First-principles data

- KF (P63/mmc): DD-r2SCANH computed band gap 12.00 eV [experimental value: KF (rock-salt, Fm-3m): band gap = 11.0 eV (approximate)]